Within GGA-PBEsol, Ag substituting for Li (site 1 of 2) in Li2GaAlO4 [C2221] (1 in 8) is found to have a lattice constant a of 7.492 Å, a lattice constant b of 7.445 Å, a lattice constant c of 6.422 Å, a mean distance from the doped site to its 4 nearest neighbours of 2.288 Å and a change in volume per atom of 3.423 %.

Within PET-OMAD-S (machine-learned potential), SnPbSi$_2$ [P3m1] is found to have a volume of 28 Å³/atom.

Within GGA-PBEsol, the (11-20) surface of Ga3PAs2 [P3m1] (9.9 Å film) is found to have a surface energy of 0.7 J/m2.

Within rSCAN, the (001) face of LiZn [Fd$\bar{3}$m] (5.9 Å film) is found to have a density of states within about 0.2 eV of the Fermi level of 0.371 states/eV per atom.

Within rev-vdW-DF2, a neutral Te interstitial in MoSeTe [P-3m1] (24-atom cell, from the pure elements) is found to have a defect formation energy of 3.5 eV.

Within GGA-PBEsol, the (11$\bar{2}$0) face of LaY$_3$O$_6$ [P3m1] (5.6 Å film) is found to have a theoretical smallest direct gap of 2.691 eV.

Within MACE-MPA-0 (machine-learned potential), SnGe$_4$CSi$_{14}$ [P1] is found to have a volume of 20 Å³/atom.

Within PET-MAD-S 1.6 (machine-learned potential), a neutral carbon-on-silicon antisite defect (C$_\text{Si}$) in 2H-SiC (36-atom cell, C-rich) is found to have a defect formation energy of 3.1 eV.

Within PET-OMAD-S (machine-learned potential), a neutral vacant indium site (Va$_\text{In}$) in Sn$_3$In [Pm$\bar{3}$m] (32-atom cell, In-rich) is found to have a defect formation energy of 0.5 eV.

Within GGA-PBE, a freestanding sheet of ordered Hf$_{0.75}$Zr$_{0.25}$SnSe$_4$ (remark: doubtful: it includes the strain energy of another functional's geometry) is found to have an energy of mixing from HfSnSe4 and ZrSnSe4 as such sheets of -0.004 meV/atom.

Within GGA-PBEsol, the (100) face of La$_2$Sb [I4/mmm] (6.9 Å film) is found to have a surface energy of 0.9 J/m2.

A (110) thin film of InP (about 8 Å thick) was studied in HSE, where its theoretical smallest direct gap equals 1.930 eV.